hexagonal niobium disulfide (P6̄m2)
functional: SCAN+rVV10
average DOS within approximately ±0.4 eV of the Fermi level: 0.686 states/eV per atom